formula & symmetry & system & functional & result \\
\hline
tetragonal Li$_{5}$Ti$_{7}$Os$_{6}$ & P4/mmm & - & r2SCAN+rVV10 & net spin moment 0.00 μB/atom \\
tetragonal CsLa$_{3}$Ni$_{8}$Ge$_{8}$ & P4/mmm & - & r2SCAN & ΔE$_{f}$ -0.55 eV per atom \\
trigonal HfInB & P$\bar{3}$m1 & - & r2SCAN+rVV10 & density 10.42 g cm⁻³; formation energy with respect to competing phases 90 meV atom⁻¹; cohesive energy of the solid 5.81 eV per atom; D(E$_{F}$) 0.46 per eV per atom \\
monoclinic InAlTiGeO$_{6}$ & C2 & - & r2SCAN & incompressibility 17 GPa \\
trigonal ZnGaIr$_{4}$Te$_{4}$ & P$\bar{3}$m1 & - & r2SCAN & atomic volume 22.4 Å^3/atom \\
Cs2Mg2(NH2)Br5 & Amm2 & - & HSE06 & computed bandgap energy 5.27 eV \\
tetragonal RbSr$_{2}$Y$_{2}$Ge$_{2}$O$_{8}$(AsO$_{4}$) & I4$_{1}$/acd & Ga substitutional on Ge & r2SCAN, against HSE06's band edges & acceptor ionization energy ΔE$_{A}$ from the valence band edge 1.84 eV; deepest defect level measured from the nearest band edge 1.84 eV \\
triclinic Na$_{2}$Ba$_{4}$O$_{5}$ & P$\bar{1}$ & - & r2SCAN+rVV10 & ΔE$_{f}$ -2.37 eV per atom \\